DFT results

r2SCAN+rVV10 predicts that one H2O molecule in GeS2 in non-crystalline form (at the migration bottleneck of one glass model, centred 2.97 Å from the nearest atom before gas insertion, tightest contact 2.76 Å from guest H to host S) (remark: not checked against measurements; a learned potential made the glass; what the saddle joins is unconfirmed; the top is approximate, as no saddle converged) has a gas permeation barrier, taken as the maximum insertion energy along the easiest path through the glass with respect to the free gas of -0.15 eV, an activation energy for diffusion, from the most stable site to the top of the easiest path through the glass of 0.51 eV and a zero-point energy correction to the permeation barrier of 0.03 eV.